DFT results

With r²SCAN, we obtain for an O atom (neighbours Zn at 1.93 Å (which has 4 O), Zn at 1.99 Å (5 O), Zn at 2.03 Å (6 O), In at 2.09 Å (5 O)) in melt-quenched amorphous InGaZnO₄ (quench rate 270 K/ps) (defect-free, quenched sample 7) (remark: not checked against measurements; a learned potential made the glass) an initial-state O 1s binding-energy shift (relative to its element's mean in the defect-free film) of -0.05 eV.